crystal	symmetry	functional	remark	net magnetic moment μ [Bohr magnetons per atom]
Na2Ni(C3H2O3N3)4·6H2O	P-1, no. 2	r²SCAN+rVV10	the magnetic order is undecided	0.0